[PBEsol] eta carbide (Fe₂C): room-temperature resistivity = 22.0 μΩ cm
[r2SCAN] VW₂Mo (space group F4̄3m, cubic): room-temperature resistivity = 4.3 μΩ cm
[r2SCAN] LaCu2Ge2 (space group I4/mmm): room-temperature resistivity = 15.0 μΩ cm
[r2SCAN] RhGa₃ (space group Cmcm, orthorhombic): room-temperature resistivity = 34.0 μΩ cm
[r2SCAN] SrCu₂Ga (space group R3̄m, rhombohedral): room-temperature resistivity = 14.0 μΩ cm
[r2SCAN] SrAg2Si2 (space group I4/mmm): room-temperature resistivity = 10.0 μΩ cm
[PBEsol] W₂MnB₂ (space group P4/mbm, tetragonal): room-temperature resistivity = 26.0 μΩ cm
[r2SCAN] Sc3ZrN4 (space group Cmmm): room-temperature resistivity = 11.0 μΩ cm
[r2SCAN] Sr₃In₅ (space group Cmcm, orthorhombic): room-temperature resistivity = 43.0 μΩ cm
[r2SCAN] KRh2As2 (space group I4/mmm): room-temperature resistivity = 24.0 μΩ cm
[r2SCAN] Er3Ni6Al2 (space group Im-3m): room-temperature resistivity = 56.0 μΩ cm
[PBEsol] MnNi₆Zn (space group P4/mmm, tetragonal): room-temperature resistivity = 6.7 μΩ cm